Simulation summary

We ran r2SCAN molecular dynamics on the recoil ejection of Br from the surface of (110) surface of copper, initially bare, with 5.6 bromine atoms added per square nanometer (T = 0 K, cell area A = 0.72 nm², outward recoil ⊥ surface, outermost Br bound to 2 substrate Cu atoms) (remark: this method missed its lab check on differences between elements' cohesive energies; may be off, as the trajectory didn't conserve energy well; from the kinematics of one elastic head-on hit from behind, so not a sputtering threshold) and found that its E<sub>min</sub> for He ions to deliver the threshold recoil is 21.1 eV, its E<sub>min</sub> for Ne ions to deliver the threshold recoil is 5.96 eV, its E<sub>min</sub> for Ar ions to deliver the threshold recoil is 4.32 eV, its E<sub>min</sub> for Kr ions to deliver the threshold recoil is 3.84 eV, its E<sub>min</sub> for Xe ions to deliver the threshold recoil is 4.08 eV and its knock-on threshold (incident electron energy) is 125 keV.

When platinum on a lattice site (Pt<sub>C</sub>) in cubic carbon (Fd-3m, #227) (charge -2, spin 1, about C3v symmetry, nucleus: C with 4 C at 1.54 to 1.56 Å, 2.98 Å from the atom with the most spin, mean of 3 alike) is calculated with DD-PBE0 on HSE06 geometries (remark: the ground state is unsure), the isotropic HFCC for ¹³C is 5.70 MHz, the dipolar part of the ¹³C hyperfine interaction, (A∥ − A<sub>iso</sub>)/2 is -0.47 MHz and the ∫(ρ↑ − ρ↓) dV over the atom's Voronoi cell is 0.017 electrons.

We ran r2SCAN on HSE06 geometries on Y on Al's site next to Zr on Al's site in wurtzite AlN (P63mc) (charge 0, spin 1/2, about Cs symmetry, nucleus: N with 3 Al at 1.88 to 1.90 Å, 1 Zr at 2.15 Å and 1 Y at 2.93 Å, 2.15 Å from the atom with the most spin) and found that its C<sub>Q</sub>(¹⁴N) is -0.83 MHz and its ∫(ρ↑ − ρ↓) dV over the atom's Voronoi cell is 0.066 electrons.

When the reaction CH3CH2I* → CH3CHI* + H* on Mo(110) precovered with 10.7 F per nm² (1.12 nm² cell) is calculated with harmonic transition-state theory on rev-vdW-DF2 (remark: this method missed its lab check on clean surfaces' barriers; the layer rearranges into a higher form than its reference, and a lower one may exist; an adsorbed state may be short-lived; the layer has a lower arrangement that the search missed), the base-10 logarithm of the per-site reverse rate constant in s⁻¹ at 300 °C and unit coverages is 3.4.

We ran LAK on r2SCAN geometries on an O atom (bonded to 1 In and 2 Ga; 3.31 Å from the defect) at interstitial H (charge -1; as a hydroxyl; nearest metals Ga at 2.6 Å, Ga at 2.6 Å, Ga at 2.7 Å, Ga at 2.8 Å and Ga at 3.0 Å) in amorphous In-Ga mixed oxide with a molar In-to-Ga ratio of 1:5 (remark: such values missed their lab check; a learned potential made the glass; metals trap two of the electrons, and in HSE06 such forms are almost never as stable as charge +1; includes a lasting rearrangement of the glass) and found that its electric quadrupole coupling constant C_Q of the O-17 nucleus is 5.72 MHz.

When an unsupported 6-cation-layer (001) slab cleaved from ferroelectric o-ZrO<sub>2</sub> (Pca21) (polar axis [001], 1×2 slab with 2 OH⁻ added to the positively poled face and 2 H⁺ to the negatively poled face, 1 Zr replaced by Ba and 1 O removed per 53 Å² cell, Ba in the outermost cation layer of the positively poled face) is calculated with one-shot HSE06 on r2SCAN+rVV10 orbitals and geometries (remark: not checked against measurements; includes a lasting rearrangement of the host; sensitive to the arrangement of H; the k-mesh can miss a band edge), the IP of the P+ surface is 7.51 eV, the ionisation potential at the negatively polarised face is 6.30 eV, the depth of the conduction band minimum below the vacuum level of the positive polar face is 2.51 eV, the electron affinity (negative polarization face) is 1.30 eV and the calculated electronic band gap (counting any surface states) is 4.99 eV.

When manganese incorporated on the zinc sublattice (Mn<sub>Zn</sub>) in zinc monoxide (spin-5/2 defect with charge 0 in a roughly C_3v configuration) is calculated with PBEsol on HSE06 geometries, the total net spin on manganese atoms is 4.45 electrons, the total net spin on oxygen atoms is 0.43 electrons and the total net spin on zinc atoms is 0.12 electrons.

When a •In≡P2O dangling bond with an added H, near the HfO<sub>2</sub>/InP(001) interface with In termination (within InP at 1.0 Å from interface 2, formed by HfO<sub>2</sub> and the lower InP(001) surface ending in a cation plane) is calculated with r2SCAN (remark: one site in one model; a lower structure may be missing; a form with H as a separate proton is probably lower; not checked against measurements), the energy gained by binding H, relative to interstitial H 6.1 Å into InP, for E<sub>F</sub> at the InP valence-band edge is -1.06 eV.

When the oxygen-silicon pair (O<sub>P</sub>–Si<sub>Ga</sub>) in gallium monophosphide (charge -1, spin 1/2, about C1 symmetry, nucleus: Ga with 4 P at 2.37 to 2.39 Å, 7.09 Å from the atom with the most spin) is calculated with HSE06 (remark: this charge is never the stable one; the isotropic part lacks core polarization), the ⁶⁹Ga A-tensor eigenvalue of least magnitude is 216 MHz, the gallium-69 hyperfine parameter along the principal axis of second-strongest coupling is 219 MHz and the gallium-69 hyperfine parameter along the principal axis of strongest coupling is 238 MHz.

When the recoil ejection of Si from the surface of bare (0001) surface of β-Si<sub>3</sub>N<sub>4</sub> in a reconstructed form (T = 0 K, cell area A = 1.50 nm², outward recoil ⊥ surface, Si bound to 4 substrate N atoms, height −0.61 Å relative to the topmost atom) is calculated with r2SCAN+rVV10 on r2SCAN geometries (remark: not checked against measurements), the unrelaxed removal energy of neutral Si (all atoms fixed) is 14.62 eV.

When an H atom (neighbours Ga at 1.56 Å (which has 4 O), Ga at 1.86 Å (4 O); nearest O at 2.24 and 2.51 Å) at an O vacancy with one H 2.9 Å away (charge -1; as H on metal; the missing O was bonded to 2 Ga and 1 Zn; the metals nearest to the vacant site are In at 2.1 Å, In at 2.1 Å, Zn at 2.2 Å, Zn at 3.3 Å and Ga at 3.4 Å) in a-InGaZnO (In:Ga:Zn = 2:1:2) is calculated with r2SCAN (remark: such values missed their lab check, which had only other elements; a learned potential made the glass; it may ionize in a larger cell; metals trap two of the electrons, and in HSE06 such forms are almost never as stable as charge +1; includes a lasting rearrangement of the glass), the C_Q(²H) is 0.083 MHz and the η<sub>Q</sub> is 0.24.

We ran r2SCAN on HSE06 geometries on the carbon-niobium pair (C<sub>O</sub>–Nb<sub>Hf</sub>) in monoclinic hafnium(IV) oxide (charge 0, spin 1/2, on the O site with 4 Hf at a mean 2.20 Å, about C1 symmetry, nucleus: O with 1 Nb at 2.03 Å and 2 Hf at 2.08 to 2.13 Å, 2.73 Å from the atom with the most spin) (remark: this charge is never the stable one; in a test radical the isotropic part was over 25% off the all-electron value) and found that its ¹⁷O A<sub>iso</sub> is -6.99 MHz and its anisotropic part b of the ¹⁷O hyperfine interaction (A∥ = a<sub>iso</sub> + 2b) is -3.13 MHz.